DFT results

formula; symmetry; system; method; remark; result
ordered Cd0.375Zn0.625S0.625Se0.375; Cm; neutral Zn-site vacancy (site 4 of 5), 32 atoms per supercell; LDA; doubtful; "total magnetic moment per cell 0.089 μB; largest on-site spin moment 0.018 μB"
SrCa2Zn2Si2(11-20); R-3m; 10.4 Å thick; r2SCAN+SOC; doubtful: it includes the strain energy of another functional's geometry; surface energy per unit area 0.97 J m-2